{"formula": "KLi2AsBr6", "sg": "R-3, No. 148", "xc": "r2SCAN+SOC", "magnitude of the valence-band spin splitting [meV]": 0.00, "valence-band spin-splitting coefficient α [eV Å]": 0.00, "spin-splitting energy ΔE (CB) [meV]": 0.00, "spin-splitting strength α in the conduction band [eV Å]": 0.00}
{"formula": "K2CaCl4", "sg": "Pbam, No. 55", "xc": "r2SCAN+SOC", "magnitude of the valence-band spin splitting [meV]": 0.00, "valence-band spin-splitting coefficient α [eV Å]": 0.00, "spin-splitting energy ΔE (CB) [meV]": 0.00, "spin-splitting strength α in the conduction band [eV Å]": 0.00}
{"formula": "La2TiO5", "sg": "Pnma, No. 62", "xc": "r2SCAN+SOC", "magnitude of the valence-band spin splitting [meV]": 0.00, "valence-band spin-splitting coefficient α [eV Å]": 0.00, "spin-splitting energy ΔE (CB) [meV]": 0.00, "spin-splitting strength α in the conduction band [eV Å]": 0.00}
{"formula": "C14H17N3", "sg": "P-1, No. 2", "xc": "r2SCAN+SOC", "magnitude of the valence-band spin splitting [meV]": 0.00, "valence-band spin-splitting coefficient α [eV Å]": 0.00, "spin-splitting energy ΔE (CB) [meV]": 0.00, "spin-splitting strength α in the conduction band [eV Å]": 0.00}
{"formula": "Ba8AsP3Br4", "sg": "R-3m, No. 166", "xc": "r2SCAN+SOC", "magnitude of the valence-band spin splitting [meV]": 0.00, "valence-band spin-splitting coefficient α [eV Å]": 0.00, "spin-splitting energy ΔE (CB) [meV]": 0.00, "spin-splitting strength α in the conduction band [eV Å]": 0.00}
{"formula": "SrAs2O6", "sg": "P-31m, No. 162", "xc": "r2SCAN+SOC", "magnitude of the valence-band spin splitting [meV]": 0.00, "valence-band spin-splitting coefficient α [eV Å]": 0.00, "spin-splitting energy ΔE (CB) [meV]": 0.00, "spin-splitting strength α in the conduction band [eV Å]": 0.00}
{"formula": "Na2SrHgBr6", "sg": "R3", "xc": "r2SCAN+SOC", "magnitude of the valence-band spin splitting [meV]": 4, "valence-band spin-splitting coefficient α [eV Å]": 0.05, "spin-splitting energy ΔE (CB) [meV]": 0.00}
{"formula": "SrBOF3", "sg": "P21/c", "xc": "r2SCAN+SOC", "magnitude of the valence-band spin splitting [meV]": 0.00, "valence-band spin-splitting coefficient α [eV Å]": 0.00, "spin-splitting energy ΔE (CB) [meV]": 0.00, "spin-splitting strength α in the conduction band [eV Å]": 0.00}
{"formula": "Na2MgHf2S6", "sg": "C2/m, No. 12", "xc": "r2SCAN+SOC", "magnitude of the valence-band spin splitting [meV]": 0.00, "valence-band spin-splitting coefficient α [eV Å]": 0.00, "spin-splitting energy ΔE (CB) [meV]": 0.00, "spin-splitting strength α in the conduction band [eV Å]": 0.00}
{"formula": "C13H10BrN3", "sg": "P21", "xc": "r2SCAN+SOC", "magnitude of the valence-band spin splitting [meV]": 0.00, "spin-splitting energy ΔE (CB) [meV]": 0.00}
{"formula": "BaAlF5", "sg": "P2_12_12_1, No. 19", "xc": "r2SCAN+SOC", "magnitude of the valence-band spin splitting [meV]": 1, "spin-splitting energy ΔE (CB) [meV]": 0.00}
{"formula": "Cd(SO2)2(AsF6)2", "sg": "Fdd2", "xc": "r2SCAN+SOC", "magnitude of the valence-band spin splitting [meV]": 0.00, "spin-splitting energy ΔE (CB) [meV]": 0.00}